First-principles data

Bi2Ge3S6 in #12, conduction electrons / HSE06 + SOC / (S²σ/τ)_max at T = 300 K subject to abs(S) ≥ 100 μV/K: 2.2 ×10¹⁰ W/(m K² s) / (S²σ/τ)_max at T = 600 K subject to abs(S) ≥ 100 μV/K: 4.6 ×10¹⁰ W/(m K² s) / (S²σ/τ)_max at T = 900 K subject to abs(S) ≥ 100 μV/K: 16 ×10¹⁰ W/(m K² s)
Ag2CdSnS4 in #6 / HSE06 + SOC / σ3/τ (undoped, 300 K): 0.00026 ×10¹⁸ per Ω m s / σ3/τ (undoped, 600 K): 0.044 ×10¹⁸ per Ω m s / σ3/τ (undoped, 900 K): 0.30 ×10¹⁸ per Ω m s